First-principles data

We ran HSE06 hybrid DFT on a neutral Te-on-S antisite in a sheet of InGaSTe (36-atom cell) and found that its thickness excluding van der Waals radii is 5.485 Å, its mean radial shift ⟨Δr⟩ of the defect's first neighbours (negative if inward) is 0.055 Å and its max. displacement of host atoms is 0.079 Å.
We ran r2SCAN+D3(BJ) on a two-dimensional crystal of CeH2P2O6 [P-3m1, trigonal] (2 layers thick) and found that its thickness excluding van der Waals radii is 11.54 Å.